tetragonal Na2RbBP2 (space group #139) was studied in DD-RSH-CAM with spin-orbit coupling, where its theoretical Eg^dir − Eg (DD-RSH-CAM) equals 0.00 eV. rhombohedral Ca2SBr2 (space group #166) was studied in DD-RSH-CAM with spin-orbit coupling, where its theoretical Eg^dir − Eg (DD-RSH-CAM) equals 0.79 eV.